Compound & Space group & System & Functional & Seebeck coefficient at 600 K (doping 1e+18 per cm³) [μV/K] & Seebeck coefficient at 600 K (doping 1e+19 per cm³) [μV/K] & Seebeck coefficient at 600 K (doping 1e+20 per cm³) [μV/K] \\
\hline
In$_2$Se$_3$ & Imm2, orthorhombic & electron carriers & HSE06+SOC & -339 & -159 & -50 \\